Simulation summary

gas-phase dissociative electron attachment e⁻ + HiPr-fmd → iPr-fmd + H⁻, parent molecule: N,N'-diisopropylformamidine / ωB97M-V//ωB97X-D3(BJ) (remark: not checked against measurements) / thermochemical threshold energy at 0 K: 3.32 eV
gas-phase dissociative electron attachment e⁻ + SiMe(NEt2) → SiMe + NEt2⁻ / CCSD(T)//ωB97X-D3(BJ) (remark: not checked against measurements) / thermochemical threshold energy at 0 K: 3.31 eV
gas-phase dissociative electron attachment e⁻ + PhOMe → Ph + OCH3⁻, parent molecule: anisole / r²SCAN-D4//ωB97X-D3(BJ) (remark: not checked against measurements) / thermochemical threshold energy at 0 K: 2.60 eV
reaction Co(OH)2(g) + e⁻ → Co(OH)(g) + OH⁻(g) / PBE0-D3(BJ)//ωB97X-D3(BJ) (remark: not checked against measurements) / thermochemical threshold energy at 0 K: 2.65 eV
gas-phase ion-pair formation e⁻ + Cu(acac)(PH3) → Cu(acac)⁻ + PH3⁺ + e⁻, acac: acetylacetonato / r²SCAN-D4//ωB97X-D3(BJ) (remark: not checked against measurements) / thermochemical threshold energy at 0 K: 10.83 eV
gas-phase dissociative electron attachment e⁻ + TiCl3(OMe) → TiCl2(OMe) + Cl⁻ / B2GP-PLYP-D3(BJ)//ωB97X-D3(BJ) (remark: not checked against measurements) / thermochemical threshold energy at 0 K: 0.63 eV
the gas-phase dissociative ionization e⁻ + OsOF → OsO + F⁺ + 2 e⁻ / PBE0-D3(BJ)//ωB97X-D3(BJ) (remark: not checked against measurements; a ground state's spin is unsure; lacks the spin-orbit correction) / thermochemical threshold energy at 0 K: 22.95 eV
the gas-phase dissociative ionization e⁻ + Zn(OSiMe3) → Zn + OSiMe3⁺ (rearranged) + 2 e⁻ / r²SCAN-D4//ωB97X-D3(BJ) (remark: not checked against measurements) / thermochemical threshold energy at 0 K: 8.20 eV